a-SiO₂ slab with 4.1 surface OH per nm², bis(cyclopentadienyl)dimethylhafnium adsorbed, 1.45 nm² cell
functional: transition-state theory on ωB97M-V//r2SCAN+rVV10
remark: not checked against measurements; one patch of a glass that a learned potential made; the slab has a lower form
activation energy for molecular desorption from the Arrhenius equation at 250 °C: 1.18 eV
log10 of the molecular desorption rate constant in s⁻¹ at 150 °C: 4.1
log10 of the molecular desorption rate constant in s⁻¹ at 250 °C: 6.8
log10 of the molecular desorption rate constant in s⁻¹ at 350 °C: 8.6
log10 of the molecular desorption rate constant in s⁻¹ at 450 °C: 9.9